Simulation summary

Task: estimate the r2SCAN+rVV10 result for orthorhombic Y3CrC3 (space group Cmcm).
Answer: maximum on-site magnetic moment 0.06 μ_B, saturation magnetic polarisation Js 0.06 T and spin polarization ratio at the Fermi energy (absolute value) 23 %